DFT results

According to HSE06, Rb2SnBr5Cl (I4mm) has a mixing energy relative to Rb2SnBr6 and Rb2SnCl6 in the Fm-3m structure of 2.226 meV atom⁻¹.